Computed values

Sc₂Co₅GeB₂ [P4/mbm] | r²SCAN | Ge 4p electron count per atom (filled states) 3.1 | occupied Ge 4p band center relative to the Fermi level -4.26 eV | B 2p electron count per atom (filled states) 2.7 | occupied B 2p band center relative to the Fermi level -4.20 eV
Pt2AuZn5 [I4/mmm] | r²SCAN | Pt 5d electron count per atom (filled states) 9.4 | occupied Pt 5d band center relative to the Fermi level -3.47 eV | Au 5d electron count per atom (filled states) 9.8 | occupied Au 5d band center relative to the Fermi level -5.29 eV | Zn 3d electron count per atom (filled states) 10 | occupied Zn 3d band center relative to the Fermi level -7.75 eV
C₃₀H₂₂Co₂N₄O₁₀ [P-1] | r2SCAN+rVV10 | mean N Bader volume 12.5 Å3 | mean H Bader volume 5.4 Å3 | mean Co Bader volume 9.8 Å3 | mean C Bader volume 9.3 Å3 | mean O Bader volume 16.3 Å3
BaSr₇Mn₂Ti₆O₂₄ [Amm2] | r2SCAN+U | Ba 5p electron count per atom (filled states) 5.9 | mean energy of the filled barium 5p states measured from the valence band edge -10.10 eV | Mn 3d electron count per atom (filled states) 4.8 | mean energy of the filled manganese 3d states measured from the valence band edge -4.21 eV | Ti 3d electron count per atom (filled states) 1.9 | mean energy of the filled titanium 3d states measured from the valence band edge -3.38 eV
Ba₂Ag₄Zn₃Ga [P-4m2] | r²SCAN | ρλ figure of merit along the worst transport axis 25.5 ×10⁻¹⁶ Ω m²
TiNi₉Al₂ [P4/mmm] | r²SCAN | magnetization 0.15 T | spin polarisation at the Fermi level -75 %
Y₅AgGa₂ [I4/mcm] | r²SCAN | ε′(633 nm) -8.3 | imaginary permittivity ε″ at 633 nm 11
Rb₃Tl₄Cl₈ [C2/m] | r2SCAN+rVV10 | volume per atom 35 Å^3/atom
TlMn(SO4)2 [P-1] | r2SCAN+U | formation energy relative to the convex hull 0.0 meV per atom | density 4.48 g/cm3 | ΔE_f with SOC -1.625 eV/atom
Ni₅AgZn₆ [Cmmm] | r²SCAN | Ni 3d electron count per atom (filled states) 9.1 | occupied Ni 3d band center relative to the Fermi level -1.76 eV | Ag 4d electron count per atom (filled states) 9.8 | occupied Ag 4d band center relative to the Fermi level -5.82 eV | Zn 3d electron count per atom (filled states) 10 | occupied Zn 3d band center relative to the Fermi level -7.56 eV
Cs2HfTe3O12 [R-3m] | r²SCAN | magnitude of the Hf quadrupole coupling constant 1115 MHz | highest ν_NQR(Hf) 239 MHz | principal component of the electric field gradient at the tellurium site -18.1 ×10²¹ V/m² | EFG asymmetry (Te) 0.30
CsInNpBr₆ [P312] | r2SCAN+U | formation energy relative to the convex hull 123 meV per atom | density 3.89 g/cm3
Ti₂FeCoIr₂In₂ [P-4m2] | r²SCAN | avg. Bader charge (Ti) 1.46 e | avg. Bader charge (Fe) -0.06 e | avg. Bader charge (Co) -0.22 e | avg. Bader charge (Ir) -1.72 e | avg. Bader charge (In) 0.41 e
Re2O3(PO4)2 [Pnma] | r2SCAN shifted to the HSE06 gap | refractive index in the long-wavelength limit 2.37 | clamped-ion dielectric permittivity ε(∞) 5.61 | RI at 589 nm 3.54 | Δn(λ → ∞) 0.704 | birefringence (λ = 589 nm) 2.269 | direct absorption onset at α = 1 μm⁻¹ 2.04 eV
CaLaPt [P4/mmm] | r²SCAN | ε_2 at 3 eV excluding the intraband (Drude) term 5.5 | ε_2 at 5 eV excluding the intraband (Drude) term 5.8
Y2CuGa3 [Pmm2] | r²SCAN | principal component of the electric field gradient at the copper site 6.67 ×10²¹ V/m² | EFG asymmetry (Cu) 0.19 | magnitude of the Cu quadrupole coupling constant 35.5 MHz | highest ν_NQR(Cu) 17.8 MHz